Computed values

Task: estimate the PET-OMat-S (machine-learned potential) result for kesterite Cu$_2$ZnSnS$_4$ (under biaxial strain of -1.2% in the (001) plane).
Answer: total energy per atom referenced to zero strain 1.430 meV per atom and mean in-plane stress σ$_∥$ (positive = tensile) -0.944 GPa

Task: estimate the vdW-DF-C09 result for SiSn (space group Pmma, no. 51) (under biaxial strain of +2.4% in the (001) plane).
Answer: total energy per atom referenced to zero strain 7.446 meV per atom and mean in-plane stress σ$_∥$ (positive = tensile) 1.910 GPa

Task: estimate the MACE-MPA-0+D3(BJ) (machine-learned potential) result for HfZrS$_4$ (space group P-3m1, no. 164) (under biaxial strain of +2.25% in the (0001) plane).
Answer: total energy per atom referenced to zero strain 11.71 meV per atom and mean in-plane stress σ$_∥$ (positive = tensile) 3.612 GPa

Task: estimate the PET-OMat-S (machine-learned potential) result for BaTiO3 (space group Amm2) (+1.5% shear strain between [001] and [010]).
Answer: total energy per atom referenced to zero strain 0.127 meV per atom and shear stress 0.191 GPa